r²SCAN predicts that Hf3CS3 (#11) has a states at Fermi level with spin-orbit coupling of 0.19 per eV per atom and a cohesive energy with spin-orbit coupling of 6.53 eV/atom.

r²SCAN gives LaIr2GeSi (I4mm) a states at Fermi level with spin-orbit coupling of 0.31 per eV per atom.